We ran HSE06 on Ti₄CrC₂N₃ (R3m) and found that its largest atomic spin magnetic moment is 2.641 μB. We ran r2SCAN on Ag2InGaS4 (P-3m1) and found that its crystallographic density Dx is 4.950 g/cm3, its average nearest-neighbor distance is 2.395 Å, its lattice parameter a is 3.716 Å, its cell length c is 14.82 Å and its average distance from the S site to its 4 nearest neighbors is 2.492 Å.